| crystal | symmetry | method | remark | net moment [μB per atom] |
|---|---|---|---|---|
| trigonal CsLaPt4 | P3m1 | r2SCAN+rVV10 | - | 0.00 |
| orthorhombic LaNiGaGe2 | Imm2 | DFT (r2SCAN) | - | 0.00 |
| tetragonal CsSn2I5 | I4/mcm | r2SCAN+rVV10 | - | 0.00 |
| tetragonal SmCu4Al8 | I4/mmm | BEEF-vdW | 4f moments left out | 0.00 |
| cubic KBaPt4 | F-43m | DFT-PBE | - | 0.00 |
| Ca2Pd8As | P4/mmm | DFT (r2SCAN) | - | 0.00 |
| Lu2Se3 | Fddd | r2SCAN+rVV10 | - | 0.00 |
| tetragonal TiNb4AlSn2 | I4/mcm | DFT-PBEsol | - | 0.00 |
| orthorhombic Sr3GaP3 | Cmce | r2SCAN+rVV10 | - | 0.00 |
| orthorhombic BaTaAsO5 | Pnma | DFT (r2SCAN) | - | 0.00 |
| tetragonal SrPbF4 | P4/nmm | r2SCAN+rVV10 | - | 0.00 |
| triclinic CsBaScGe2O7 | P-1 | DFT (r2SCAN) | - | 0.00 |
| AlHF2 | C2 | r2SCAN+rVV10 | - | 0.00 |
| tetragonal ThRhSi3 | I4mm | DFT (r2SCAN) | - | 0.00 |
| Na2PbCl6 | P-31m | r2SCAN+rVV10 | - | 0.00 |
| c-Hf3N4 | - | DFT (r2SCAN) | - | 0.00 |
| Pa2C2BrCl | P4mm | DFT (r2SCAN) | - | 0.00 |
| cubic RhSn | P213 | DFT (r2SCAN) | - | 0.00 |
| CsMgInF6 | Imma | DFT (r2SCAN) | - | 0.00 |
| Li2Ni2O3 | R-3m | DFT (r2SCAN) | - | 0.00 |
| tetragonal Be2SiO4 | I-4 | DFT (r2SCAN) | - | 0.00 |
| tetragonal CaSc3CO3 | P4/mmm | DFT (r2SCAN) | - | 0.00 |
| tetragonal LaIrGe | I41md | r2SCAN+rVV10 | - | 0.00 |
| monoclinic K2AgSbCl6 | P21/c | r2SCAN+rVV10 | - | 0.00 |